Simulation summary

Crystal	System	Theory	Remark	Reaction energy relative to isolated adsorbed species, without coadsorbate interactions [eV]
reaction RuO(PhEt)* → Ru(PhEt)* + O* on Ru(0001)	PhEt: ethylbenzene	r2SCAN+rVV10//rev-vdW-DF2	this method puts whole depositions too far uphill	-0.60
the reaction MoOCl* → MoCl* + O* on Mo(111)	-	rev-vdW-DF2	this method puts whole depositions too far uphill	0.12